Simulation summary

With PET-OMAD-S (machine-learned potential), we obtain for SiC (space group I-4, #82) an elastic constant C44 of 176.6 GPa, a Poisson's ratio (Hill average) of 0.201, a Vickers hardness (empirical estimate) of 21.62 GPa, a longitudinal speed of sound in a polycrystal of 11.09 km/s, a transverse speed of sound in a polycrystal of 6.784 km/s and an elastic Debye temperature of 1012 K. Experimentally, SiC (3C, F-43m) has a Debye temperature of 1200 K (300 K). Experimentally, SiC (phase not stated) has a Vickers hardness of 23.54 GPa (ceramic, 97% dense), a longitudinal speed of sound of 13.06 km/s and a transverse speed of sound of 7.49 km/s. Experimentally, SiC (α, P63mc) has a Poisson's ratio of 0.19 (ceramic).